InAl2Ga2Sb5 (indium aluminum gallium antimonide) (#9) by hybrid DFT (HSE06) => mass per unit volume 5.041 g cm⁻³, mean nearest-neighbour distance 2.677 Å, a-axis length 7.630 Å, unit cell dimension b 22.03 Å, lattice constant c 7.629 Å, ∠(a, c) of the conventional cell 109.5 °
CeRuBiO (cerium ruthenium bismuth oxide) (#129) by DFT-PBEsol => B0 90 GPa
Na2MnTeO6 (#146), spins alternating (10-11) planes by TM (remark: doubtful: it includes the strain energy of another functional's geometry) => energy relative to the FM-initialized state -0.36 meV per Mn atom
BaTiPb2O6 (barium titanium lead oxide) (#99) by DFT (r2SCAN) => V/N 15 Å^3/atom